According to HISS, a defect pair of a C-on-Si substitution and a C-on-Si substitution (C(Si)–C(Si)) in beta-Si3N4 (P63/m) (total spin moment of 0 μB in the -2 charge state and 1 μB in the -3 charge state, with a metastable structure in the -2 charge state) (remark: it has rearranged away from the named sites; one charge is never the lowest (negative U); one vibration describes it poorly; such values missed their lab check) has a Huang–Rhys factor in charge state -2, starting from the geometry of charge state -3 of 22, an effective harmonic phonon energy of the q = -2 potential energy curve in the -2/-3 configuration coordinate diagram of 69 meV, a Huang–Rhys factor in charge state -3, starting from the geometry of charge state -2 of 37 and an effective harmonic phonon energy of the q = -3 potential energy curve in the -2/-3 configuration coordinate diagram of 61 meV.
According to PBEsol, the band of the W-O stretch of O bonded to C and W (mixed with the symmetric W-C stretch of C bonded to Mo, O and three W; 2 modes per cell) at the reacting site after the step Mo(CO)6 → Mo(CO)5* + CO* on uncovered (110) face of tungsten (computational cell 1.1 nm² in area) (remark: the product may have lower forms) has a mean bond distance of the stretching bonds of 2.054 Å.